{"formula": "SbBN₂", "sg": "Pmmn", "xc": "rev-vdW-DF2", "heat of formation [eV per atom]": 0.12}
{"formula": "LaN", "sg": "P63mc", "case": "on the lattice of AcN", "xc": "LDA+SOC", "calculated direct band gap [eV]": 1.532}
{"formula": "Cd₂SSe", "sg": "R3m", "case": "+1.5% biaxial strain in (0001), no Poisson relaxation", "xc": "HSE06@PBE", "calculated VBM–CBM gap [eV]": 1.48}
{"formula": "SrAg₂Al₂", "sg": "I4/mmm", "xc": "LDA", "electronic DOS in a window of about ±0.2 eV centered on the Fermi energy [states/eV per atom]": 0.524}
{"formula": "SiO₂", "sg": "I4₁/amd", "xc": "PBE+D3", "structural energy difference relative to the P3221 form [meV/atom]": 84.98}
{"formula": "GdPd₄B₄", "sg": "P4₂/nmc", "xc": "PBE+U", "total magnetic moment per atom [μB/atom]": 0.80}
{"formula": "MnCoNi₂", "sg": "Pmmm", "case": "ε_[100] = -1.2%, uniaxial", "xc": "PET-OMat-S (machine-learned potential)", "volume [A^3/atom]": 11.3}
{"formula": "GaAlAsSb", "sg": "Pm", "xc": "PBE", "volume [A^3/atom]": 26.9}
{"formula": "CuAl2O2S2", "sg": "Imma", "case": "+1.5% uniaxial strain along [010], other dimensions held", "xc": "PBE", "electronic DOS in a window of about ±0.4 eV centered on the Fermi energy [states/eV per atom]": 0.254}
{"formula": "In₃GaAs₂Sb₂", "sg": "P-4m2", "case": "+1.5% biaxial strain in (001), no Poisson relaxation", "xc": "PBE", "elastic strain energy [meV/atom]": 4.101, "mean in-plane stress (negative in compression) [GPa]": 1.383}
{"formula": "Al₃B₅N₈", "sg": "Pmm2", "case": "under 4.5 GPa pressure", "xc": "PBE0@PBE", "calculated direct band gap [eV]": 5.081}
{"formula": "wurtzite BeTe", "sg": "P6₃mc", "case": "+1.5% biaxial strain in (0001), no Poisson relaxation", "xc": "PBE", "average nearest-neighbor distance [Å]": 2.473, "shortest bond length from Te to its first coordination sphere [Å]": 2.473, "distance from Te to its farthest first-shell neighbor [Å]": 2.478}
{"formula": "NiAu₂O₄", "sg": "I4₁/a", "case": "(001) biaxial strain, ε = -1%", "xc": "PBE", "elastic strain energy [meV/atom]": 2.093, "mean in-plane stress (negative in compression) [GPa]": -2.631}
{"formula": "AlN", "case": "nanosheet, uniaxially strained by -1.6% along a shortest lattice vector", "xc": "PBEsol", "elastic strain energy [meV/atom]": 3.893, "σ2D (uniaxial, tensile positive) [N/m]": -1.846}
{"formula": "In₆PAs₅", "sg": "P3m1", "xc": "MACE-MPA-0 (machine-learned potential)", "minimum optical phonon frequency ω_min at the Γ point (imaginary modes negative) [cm⁻¹]": 28.05}
{"formula": "ScNb2VB4", "sg": "Pm", "xc": "PBE", "electronic DOS in a window of about ±0.4 eV centered on the Fermi energy [states/eV per atom]": 0.458}